Calculated properties

At the hybrid DFT (HSE06) level, FePt₄ [I4/m, no. 87] (remark: without LO-TO splitting) shows a highest Γ-point phonon frequency of 182 cm⁻¹. At the DFT (r2SCAN) level, LaFeCo₂ [R3̄m, no. 166] shows a unit cell dimension a of 4.086 Å, a unit-cell parameter c of 15.27 Å, a D_calc of 7.053 g/cm³ and a mean nearest-neighbour distance of 2.507 Å. At the hybrid DFT (HSE06) level, CuAlSeS [Cc, no. 9] shows a formation energy per atom of -0.9 eV atom⁻¹. According to DFT-PBEsol, Sc₆AlN₇ [Immm, no. 71] (+0.8% equibiaxial strain in (001)) has a cell volume per atom of 11 A^3/atom. At the vdW-DF-cx level, Heusler TiCo₂Al [Fm3̄m, no. 225] (under uniaxial strain of +1% in the [110] direction) shows a magnetization M of 0.2 μ_B/atom. Experiment gives unstrained TiCo2Al (L2_1, Fm-3m) a saturation moment per atom of 0.177 μB. According to r2SCAN+D3(BJ), Pt₂TeSSe₂ [C2/m, no. 12] has a cell volume per atom of 22 A^3/atom. According to rVV10, Hf2PdTe3Se3 [R3] has a B0 of 31 GPa. At the r2SCAN+D3(BJ) level, As2SeSBr2 [Pm] shows a maximum zone-centre phonon frequency ω_max of the modelled cell of 326.9 cm⁻¹ and an E_mix (ref. AsSeBr and AsSBr, both P21/m) of 2.579 meV/atom.